Simulation summary

Crystal, System, Functional, Strain-induced change in total energy [meV per atom], Mean in-plane stress σ_∥ (positive = tensile) [GPa]
orthorhombic barium silicide, +0.75% biaxial strain parallel to (010), PET-OMAD-S+D3(BJ) (machine-learned potential), 0.585, 0.483